DFT results

PET-MAD-S 1.6 (machine-learned potential) predicts that Zn_In in ordered In0.5Al0.5Bi in I-42d (1 out of 8) has a substitution energy of 0.46 eV.
r2SCAN gives Sb substituting for Te in HfVS2Te2 in P2/m (1 in 8) (remark: doubtful: it includes the strain energy of another functional's geometry) a substitution energy of 1.24 eV.